Calculated properties

MgCsRbCl₄ in #107 by OFR2 → volume 29.0 Å³ per atom